* C-type Y2O3, aluminum on the yttrium site, charge +1, C1 but nearly C2 symmetry, local vibrational mode: the only one, mainly a stretch of O-Al: PBEsol at r2SCAN's lattice (remark: its lab check passed, but had no case like this; may lie within the host's longitudinal optical band) harmonic frequency 595 1/cm
* alpha-Al2O3 [R-3c], complex formed by magnesium on the aluminum site and nitrogen on the oxygen site, charge +3, C1 symmetry, local vibrational mode: the 2nd highest of 2, an asymmetric O-N-O stretch: PBEsol at r2SCAN's lattice (remark: its lab check passed, but had no case like this) harmonic frequency 968 1/cm